Relaxed structures from a DFT study of interstitial Ni at the P core of the Lomer edge dislocation in GaP (F-43m)

They can include metastable forms and reference structures, such as a clean host or a free molecule. Learned potentials proposed many of the starting structures, and made any amorphous part.

The defect in the dipole's cell (Ga280NiP280, charge +1, net moment 1 μB), relaxed in r2SCAN:
561
Lattice="19.1433 -19.3605 -1.9294 19.1434 19.3605 1.9258 0 0 15.4207" pbc="T T T"
Ga 19.186 -17.291 0.004
P 17.385 -15.853 0.009
P 21.197 -15.913 0
Ga 19.658 -11.77 0
Ga 23.494 -11.809 -0.004
Ga 15.91 -11.673 0.002
Ga 12.147 -11.511 0.003
P 25.49 -10.461 -0.005
P 21.594 -10.39 -0.003
P 10.207 -10.257 0.002
P 14.078 -10.264 0.001
P 17.818 -10.336 0
Ga 8.289 -6.423 0.002
Ga 12.122 -6.422 0
Ga 15.872 -6.309 -0.002
Ga 19.59 -6.226 -0.002
Ga 23.438 -6.216 -0.002
Ga 27.332 -6.186 -0.017
Ga 31.297 -6.155 -0.043
P 10.206 -5.174 0.001
P 6.462 -5.022 0.002
P 13.949 -5.021 -0.002
P 17.656 -4.84 -0.002
P 21.46 -4.829 -0.002
P 25.34 -4.779 -0.003
P 33.338 -4.695 -0.029
Ga 8.987 -1.207 0.002
Ga 11.431 -1.208 -0.001
Ga 5.331 -0.786 0.001
Ga 15.095 -0.788 -0.002
Ga 1.489 -0.707 0.003
Ga 18.945 -0.713 -0.001
Ga 22.824 -0.669 0
Ga 26.77 -0.566 0.016
Ga 35.911 -0.647 0.009
Ga 32.012 -0.537 0.028
P 29.256 -4.669 0.069
P 18.796 -18.639 1.929
Ga 17.592 -14.5 1.936
Ga 21.402 -14.549 1.927
P 23.411 -13.204 1.924
P 19.548 -13.134 1.93
P 15.838 -12.994 1.931
Ga 10.207 -8.969 1.93
Ga 14.07 -8.973 1.929
Ga 17.822 -8.997 1.927
Ga 21.597 -9.002 1.926
Ga 25.476 -9.036 1.928
Ga 29.351 -9.026 1.914
P 8.271 -7.71 1.93
P 12.142 -7.709 1.928
P 15.943 -7.623 1.926
P 19.688 -7.593 1.926
P 23.526 -7.617 1.925
P 27.404 -7.579 1.929
Ga 10.204 -3.901 1.929
Ga 6.565 -3.714 1.93
Ga 13.849 -3.713 1.925
Ga 17.469 -3.485 1.926
Ga 21.282 -3.454 1.925
Ga 25.215 -3.375 1.926
Ga 33.486 -3.345 1.93
Ga 29.324 -3.19 1.948
P 8.459 -2.439 1.93
P 11.953 -2.442 1.93
P 4.917 -2.123 1.927
P 15.501 -2.125 1.926
P 19.283 -2.063 1.926
P 23.139 -2.033 1.926
P 35.572 -2.015 1.929
P 27.13 -1.914 1.94
P 31.558 -1.908 1.934
Ga 7.871 1.834 1.927
Ga 12.55 1.83 1.926
Ga 3.897 2.019 1.929
Ga 16.527 2.016 1.925
Ga 20.386 2.061 1.926
Ga 24.171 2.122 1.929
Ga 34.555 2.141 1.947
Ga 27.706 2.57 1.928
Ga 31.006 2.574 1.931
P 10.211 2.987 1.925
P 6.002 3.33 1.925
P 14.42 3.327 1.925
P 18.372 3.443 1.926
P 22.19 3.495 1.927
P 25.762 3.767 1.927
P 32.949 3.773 1.934
P 29.354 4.119 1.931
Ga 8.269 7.416 1.923
Ga 12.146 7.417 1.922
Ga 16.062 7.555 1.924
Ga 19.899 7.592 1.926
Ga 23.648 7.687 1.927
Ga 27.413 7.849 1.928
P 10.207 8.881 1.921
P 14.065 8.905 1.922
P 17.962 8.974 1.925
P 21.739 9.026 1.927
P 25.481 9.096 1.928
Ga 19.956 13.14 1.928
Ga 23.68 13.051 1.929
Ga 16.086 13.161 1.913
P 18.083 14.54 1.923
P 21.898 14.522 1.926
Ga 27.378 -6.121 3.847
Ga 31.324 -6.107 3.846
P 33.351 -4.759 3.848
Ga 14.07 10.344 3.846
Ga 17.953 10.368 3.85
P 12.142 11.818 3.842
P 16.021 11.759 3.846
Ga 19.174 -17.297 3.856
P 17.369 -15.864 3.86
P 21.188 -15.917 3.853
Ga 19.658 -11.769 3.856
Ga 23.494 -11.809 3.852
Ga 15.909 -11.673 3.858
Ga 12.146 -11.51 3.86
P 25.489 -10.464 3.853
P 21.594 -10.39 3.853
P 10.207 -10.257 3.858
P 14.077 -10.263 3.857
P 17.818 -10.335 3.855
Ga 8.289 -6.423 3.857
Ga 12.123 -6.421 3.855
Ga 15.875 -6.308 3.853
Ga 19.594 -6.224 3.853
Ga 23.449 -6.211 3.851
P 10.206 -5.174 3.857
P 6.463 -5.022 3.857
P 13.951 -5.021 3.853
P 17.659 -4.84 3.853
P 21.467 -4.828 3.852
P 25.351 -4.772 3.852
P 29.348 -4.645 3.859
Ga 8.987 -1.202 3.858
Ga 11.425 -1.202 3.856
Ga 5.322 -0.787 3.856
Ga 15.095 -0.788 3.853
Ga 1.471 -0.71 3.856
Ga 18.946 -0.713 3.853
Ga 22.827 -0.669 3.854
Ga 35.879 -0.658 3.858
Ga 26.768 -0.563 3.864
Ga 31.926 -0.57 3.867
P 7.431 0.512 3.853
P 12.987 0.509 3.853
P 3.523 0.672 3.854
P 16.895 0.67 3.853
P 20.768 0.715 3.853
P 24.647 0.792 3.858
P 34.054 0.796 3.863
P 28.232 1.296 3.86
P 30.473 1.297 3.862
Ga 10.21 4.456 3.852
Ga 6.158 4.715 3.853
Ga 14.259 4.714 3.852
Ga 18.159 4.811 3.853
Ga 21.972 4.855 3.854
Ga 25.66 5.089 3.855
Ga 33.043 5.093 3.86
Ga 29.352 5.364 3.859
P 8.251 5.971 3.851
P 12.167 5.972 3.85
P 16.149 6.158 3.852
P 20.013 6.225 3.853
P 23.722 6.364 3.855
P 27.418 6.57 3.857
P 31.284 6.571 3.858
Ga 21.732 10.365 3.855
Ga 25.487 10.386 3.856
P 23.614 11.737 3.856
P 19.867 11.771 3.854
Ga 18.275 15.914 3.853
Ga 22.09 15.878 3.854
P 20.279 17.301 3.853
P 18.791 -18.642 5.783
Ga 21.399 -14.55 5.779
Ga 17.586 -14.506 5.786
P 23.408 -13.207 5.777
P 19.544 -13.138 5.782
P 15.836 -12.996 5.786
Ga 10.207 -8.968 5.785
Ga 14.071 -8.972 5.784
Ga 17.824 -8.996 5.782
Ga 21.6 -9 5.78
Ga 25.484 -9.026 5.775
Ga 29.353 -9.028 5.772
P 8.271 -7.71 5.785
P 12.143 -7.708 5.783
P 15.944 -7.622 5.781
P 19.69 -7.592 5.78
P 23.53 -7.615 5.778
P 27.416 -7.564 5.77
Ga 10.204 -3.898 5.783
Ga 6.565 -3.714 5.785
Ga 13.848 -3.713 5.78
Ga 17.47 -3.484 5.78
Ga 21.286 -3.454 5.78
Ga 25.221 -3.371 5.779
Ga 33.48 -3.367 5.781
Ga 29.352 -3.22 5.786
P 8.457 -2.439 5.785
P 11.954 -2.441 5.783
P 4.915 -2.124 5.783
P 15.501 -2.125 5.781
P 19.285 -2.063 5.781
P 23.141 -2.032 5.78
P 35.56 -2.027 5.782
P 27.147 -1.925 5.782
P 31.551 -1.924 5.794
Ga 7.866 1.833 5.781
Ga 12.55 1.831 5.78
Ga 3.89 2.017 5.782
Ga 16.527 2.016 5.78
Ga 20.386 2.061 5.781
Ga 24.169 2.124 5.784
Ga 34.531 2.121 5.791
Ga 27.702 2.575 5.787
Ga 31.002 2.574 5.789
P 10.21 2.986 5.779
P 5.997 3.329 5.78
P 14.42 3.328 5.78
P 18.371 3.444 5.78
P 22.188 3.496 5.782
P 25.757 3.77 5.785
P 32.945 3.771 5.788
P 29.352 4.121 5.788
Ga 8.273 7.42 5.777
Ga 12.147 7.421 5.776
Ga 16.061 7.558 5.778
Ga 19.898 7.593 5.78
Ga 23.648 7.687 5.783
Ga 27.413 7.848 5.786
P 10.211 8.888 5.773
P 14.064 8.91 5.774
P 17.961 8.976 5.778
P 21.739 9.026 5.782
P 25.481 9.096 5.784
Ga 19.962 13.14 5.782
Ga 23.682 13.052 5.784
Ga 16.107 13.159 5.779
P 18.091 14.537 5.78
P 21.9 14.522 5.782
Ga 19.18 -17.293 7.706
P 17.371 -15.866 7.712
P 21.192 -15.915 7.706
Ga 19.657 -11.771 7.708
Ga 23.493 -11.811 7.702
Ga 15.909 -11.673 7.712
Ga 12.147 -11.51 7.714
P 25.489 -10.465 7.697
P 21.594 -10.391 7.705
P 10.207 -10.257 7.713
P 14.078 -10.263 7.711
P 17.818 -10.336 7.709
Ga 8.289 -6.422 7.712
Ga 12.123 -6.421 7.71
Ga 15.875 -6.308 7.708
Ga 19.594 -6.224 7.708
Ga 23.448 -6.212 7.705
Ga 27.375 -6.129 7.697
Ga 31.323 -6.123 7.704
P 10.206 -5.173 7.71
P 6.462 -5.022 7.713
P 13.951 -5.021 7.708
P 17.659 -4.84 7.708
P 21.467 -4.828 7.707
P 25.351 -4.773 7.704
P 33.349 -4.769 7.704
P 29.346 -4.659 7.702
Ga 8.989 -1.198 7.71
Ga 11.423 -1.199 7.708
Ga 5.321 -0.787 7.71
Ga 15.095 -0.788 7.707
Ga 1.469 -0.71 7.71
Ga 18.946 -0.713 7.708
Ga 22.827 -0.669 7.707
Ga 35.873 -0.666 7.71
Ga 26.775 -0.572 7.706
Ga 31.919 -0.579 7.726
P 7.429 0.512 7.708
P 12.988 0.509 7.708
P 3.521 0.671 7.709
P 16.896 0.669 7.707
P 20.768 0.715 7.708
P 24.651 0.788 7.709
P 34.047 0.787 7.719
P 28.23 1.293 7.715
P 30.471 1.291 7.717
Ga 10.21 4.457 7.705
Ga 6.158 4.716 7.706
Ga 14.259 4.715 7.706
Ga 18.159 4.812 7.707
Ga 21.971 4.856 7.709
Ga 25.66 5.09 7.713
Ga 33.042 5.089 7.716
Ga 29.353 5.361 7.719
P 8.252 5.972 7.704
P 12.168 5.973 7.704
P 16.148 6.16 7.706
P 20.013 6.225 7.708
P 23.722 6.364 7.711
P 27.42 6.568 7.714
P 31.284 6.569 7.714
Ga 14.072 10.341 7.703
Ga 17.957 10.363 7.707
Ga 21.733 10.365 7.71
Ga 25.486 10.387 7.712
P 23.614 11.737 7.711
P 12.141 11.805 7.7
P 16.028 11.751 7.704
P 19.868 11.771 7.709
Ga 18.272 15.911 7.709
Ga 22.088 15.878 7.71
P 20.274 17.3 7.709
P 18.811 -18.633 9.633
Ga 17.59 -14.504 9.637
Ga 21.401 -14.549 9.634
P 23.411 -13.205 9.631
P 19.547 -13.136 9.636
P 15.837 -12.996 9.639
Ga 10.208 -8.968 9.64
Ga 14.071 -8.972 9.638
Ga 17.823 -8.997 9.636
Ga 21.596 -9.003 9.633
Ga 25.474 -9.04 9.622
Ga 29.353 -9.031 9.627
P 8.272 -7.71 9.639
P 12.143 -7.709 9.638
P 15.943 -7.623 9.636
P 19.688 -7.593 9.635
P 23.525 -7.619 9.63
P 27.401 -7.587 9.61
Ga 10.204 -3.899 9.637
Ga 6.566 -3.714 9.64
Ga 13.848 -3.713 9.635
Ga 17.469 -3.484 9.635
Ga 21.282 -3.454 9.634
Ga 25.212 -3.376 9.632
Ga 33.484 -3.375 9.634
Ga 29.328 -3.229 9.626
P 8.457 -2.438 9.636
P 11.954 -2.441 9.633
P 4.917 -2.123 9.638
P 15.501 -2.125 9.635
P 19.283 -2.063 9.635
P 23.137 -2.033 9.634
P 35.563 -2.026 9.639
P 27.138 -1.928 9.631
P 31.543 -1.944 9.649
Ga 7.869 1.834 9.634
Ga 12.55 1.831 9.634
Ga 3.893 2.018 9.635
Ga 16.527 2.016 9.634
Ga 20.386 2.061 9.635
Ga 24.169 2.123 9.635
Ga 34.534 2.118 9.647
Ga 27.704 2.569 9.645
P 10.21 2.986 9.633
P 6 3.329 9.633
P 14.42 3.327 9.634
P 18.372 3.444 9.634
P 22.188 3.496 9.636
P 25.76 3.767 9.641
P 32.945 3.766 9.643
P 29.357 4.112 9.646
Ga 8.272 7.418 9.631
Ga 12.147 7.42 9.631
Ga 16.061 7.557 9.634
Ga 19.9 7.591 9.636
Ga 23.649 7.687 9.639
Ga 27.412 7.85 9.64
P 10.21 8.885 9.628
P 14.064 8.909 9.632
P 17.964 8.972 9.635
P 21.74 9.025 9.637
P 25.481 9.096 9.639
Ga 19.962 13.139 9.637
Ga 23.682 13.052 9.639
Ga 16.109 13.154 9.633
P 18.09 14.536 9.637
P 21.9 14.522 9.637
Ga 31.005 2.561 9.651
Ga 27.342 -6.158 11.525
P 29.283 -4.691 11.523
Ga 26.761 -0.566 11.546
Ga 19.185 -17.291 11.564
P 17.379 -15.86 11.566
P 21.196 -15.913 11.563
Ga 19.658 -11.77 11.563
Ga 23.493 -11.811 11.559
Ga 15.91 -11.673 11.566
Ga 12.147 -11.51 11.569
P 25.488 -10.465 11.555
P 21.594 -10.391 11.561
P 10.208 -10.257 11.568
P 14.078 -10.263 11.566
P 17.818 -10.336 11.564
Ga 8.29 -6.423 11.567
Ga 12.123 -6.422 11.565
Ga 15.873 -6.308 11.563
Ga 19.589 -6.226 11.562
Ga 23.436 -6.217 11.558
Ga 31.311 -6.104 11.577
P 10.207 -5.173 11.564
P 6.464 -5.022 11.567
P 13.95 -5.021 11.563
P 17.656 -4.84 11.563
P 21.46 -4.829 11.562
P 25.334 -4.78 11.556
P 33.36 -4.757 11.568
Ga 8.989 -1.203 11.563
Ga 11.428 -1.204 11.561
Ga 5.329 -0.786 11.564
Ga 15.095 -0.788 11.562
Ga 1.484 -0.707 11.563
Ga 18.944 -0.713 11.562
Ga 22.822 -0.669 11.56
Ga 31.929 -0.61 11.585
Ga 35.9 -0.648 11.556
P 7.436 0.514 11.563
P 12.987 0.508 11.563
P 3.531 0.674 11.563
P 16.895 0.67 11.562
P 20.765 0.716 11.563
P 24.644 0.789 11.561
P 34.057 0.786 11.574
P 28.235 1.284 11.572
P 30.479 1.271 11.578
Ga 10.21 4.455 11.559
Ga 6.158 4.714 11.56
Ga 14.26 4.713 11.561
Ga 18.161 4.81 11.562
Ga 21.973 4.854 11.565
Ga 25.661 5.089 11.568
Ga 33.044 5.089 11.568
Ga 29.353 5.362 11.57
P 8.251 5.969 11.557
P 12.168 5.97 11.557
P 16.15 6.156 11.56
P 20.014 6.224 11.564
P 23.723 6.364 11.566
P 27.419 6.568 11.567
P 31.285 6.57 11.567
Ga 14.07 10.343 11.56
Ga 17.958 10.361 11.562
Ga 21.734 10.364 11.565
Ga 25.487 10.387 11.566
P 16.029 11.748 11.559
P 23.614 11.737 11.566
P 12.139 11.81 11.568
P 19.869 11.769 11.564
Ga 18.274 15.912 11.565
Ga 22.09 15.878 11.565
P 20.277 17.301 11.564
P 18.818 -18.631 13.496
Ga 17.591 -14.503 13.495
Ga 21.403 -14.549 13.491
P 23.412 -13.204 13.489
P 19.548 -13.135 13.492
P 15.838 -12.995 13.495
Ga 10.207 -8.969 13.495
Ga 14.07 -8.973 13.494
Ga 17.822 -8.998 13.492
Ga 21.596 -9.003 13.49
Ga 25.474 -9.039 13.483
P 8.271 -7.709 13.495
P 12.142 -7.709 13.493
P 15.943 -7.623 13.492
P 19.687 -7.593 13.491
P 23.525 -7.617 13.488
P 27.407 -7.585 13.465
Ga 10.207 -3.902 13.493
Ga 6.572 -3.716 13.496
Ga 13.85 -3.713 13.49
Ga 17.465 -3.485 13.491
Ga 21.269 -3.456 13.49
Ga 25.171 -3.388 13.488
Ga 29.054 -3.335 13.466
Ga 33.614 -3.311 13.457
P 8.464 -2.439 13.492
P 11.954 -2.442 13.49
P 4.931 -2.121 13.493
P 15.499 -2.124 13.491
P 19.277 -2.062 13.491
P 23.119 -2.033 13.49
P 35.659 -1.996 13.489
P 27.068 -1.917 13.487
Ga 7.872 1.834 13.49
Ga 12.55 1.83 13.49
Ga 3.897 2.019 13.492
Ga 16.527 2.016 13.49
Ga 20.387 2.061 13.491
Ga 24.172 2.121 13.492
Ga 34.546 2.129 13.494
Ga 27.707 2.567 13.498
Ga 31.007 2.567 13.499
P 10.211 2.987 13.489
P 6.003 3.33 13.49
P 14.42 3.327 13.49
P 18.372 3.443 13.491
P 22.191 3.494 13.492
P 25.763 3.766 13.495
P 32.949 3.769 13.496
P 29.356 4.114 13.495
Ga 8.268 7.412 13.484
Ga 12.147 7.414 13.485
Ga 16.064 7.552 13.487
Ga 19.9 7.592 13.492
Ga 23.648 7.688 13.494
Ga 27.412 7.85 13.494
P 10.206 8.874 13.478
P 14.067 8.899 13.481
P 17.962 8.973 13.492
P 21.739 9.026 13.493
P 25.481 9.096 13.494
Ga 19.965 13.138 13.491
Ga 23.684 13.051 13.494
Ga 16.109 13.156 13.483
P 18.096 14.537 13.493
P 21.903 14.522 13.493
P 31.713 -1.901 13.565
Ni 31.058 -3.804 14.553
P 7.438 0.513 15.419
P 12.986 0.508 15.419
P 3.534 0.675 15.421
P 16.895 0.67 15.419
P 20.767 0.715 15.419
P 24.649 0.788 15.421
P 34.1 0.823 15.443
P 28.244 1.284 15.423
P 30.489 1.288 15.427
Ga 10.21 4.456 15.417
Ga 6.159 4.715 15.418
Ga 14.26 4.713 15.417
Ga 18.16 4.81 15.418
Ga 21.973 4.854 15.42
Ga 25.661 5.089 15.421
Ga 33.046 5.09 15.424
Ga 29.354 5.362 15.422
P 8.251 5.971 15.416
P 12.168 5.971 15.415
P 16.149 6.157 15.417
P 20.014 6.224 15.419
P 23.723 6.364 15.421
P 27.42 6.568 15.421
P 31.286 6.569 15.422
Ga 10.202 10.31 15.405
Ga 14.075 10.325 15.407
Ga 17.955 10.365 15.419
Ga 21.732 10.366 15.421
Ga 25.486 10.387 15.422
P 23.613 11.738 15.422
P 12.137 11.772 15.397
P 16.02 11.751 15.411
P 19.866 11.772 15.42
Ga 18.325 15.913 15.418
Ga 22.11 15.877 15.42
P 20.31 17.306 15.419
